Calculated properties

Crystal	Space group	Case	Theory	Remark	CBM effective mass [m_0]
In4AlP3Sb2	Imm2	-	HISS	-	0.10
MgZn2P2	P-3m1	-	DFT-HSE06	-	0.22
half-Heusler HfRhAs	F-43m	-	MS2	-	0.21
CuNbO3	R-3	-	DFT-r2SCAN	-	2.50
BeMg4Se5	I-4	-	DFT-PBEsol	-	0.19
AgCdAsS4	I-4	-	AM05	-	0.22
Li4BaSb2	R-3m	-	DFT-r2SCAN	-	0.41
MgZnGeSiP4	I-4	-	PBEsol+U	-	0.43
MgBe3S2Te2	Amm2	-	DFT-HSE06	-	0.36
Mg2HgZn3Se6	P3m1	-	DFT-HSE06	-	0.13
Li2TlBiO4	I-42m	-	GAM	doubtful: it relaxed to a cell whose proportions differ from the given one's by over 8%	1.73
C6N6O3	P63/m	-	rVV10	-	2.78
Rb3NaCuI5	Imm2	-	DFT-r2SCAN	-	0.32
LaInS2	R-3m	-	SCAN	-	0.29
Na2TlPO4	I-42m	-	HSEsol	-	0.65
Rb3Ag3Sb2	R-3m	-	DFT-r2SCAN	-	0.34
Na2Ag2Cl3Br	P4/mmm	-	r2SCAN-L	-	0.32
Pb3CdS4	C2/m	-	DFT (LDA)	doubtful	0.22
SrSn4S5	Immm	-	HISS+SOC	doubtful	0.20
BaCa3Te4	P4/mmm	-	DFT-PBEsol	-	0.34
GaBP2	P3m1	-	DFT-PBEsol	doubtful: the gap is so narrow that the bands may be inverted	0.32
Li2SiSe3	Imm2	-	DFT-r2SCAN	-	0.40
NbIrPb	F-43m	-	mBJ	-	0.25
MgHgZn2S4	P-4m2	-	HISS	-	0.22
Rb3CrO3F3	R3	-	TASK	-	5.26
Na6OSe2	P-3m1	-	r2SCAN+D4	-	0.25
MgCd2Zn3Te6	P3m1	-	PBEsol+D3(BJ)	-	0.09
MgHgTeSe	Cm	-	TASK	-	0.18
MgPb2SnSeS3	Pm	-	DFT-HSE06	-	0.22
CdSb2PbO6	R3	-	DFT-PBEsol	-	2.88
CsRbS	R-3m	-	TASK	-	0.42
CuAu-ordered GaAlN2	P-4m2	at 12 GPa	DFT (LDA)	-	0.37